Computed values

1. CoCuInAl (space group P4mm): DFT-r2SCAN (remark: doubtful: it includes the strain energy of another functional's geometry) formation energy per atom -0.1 eV per atom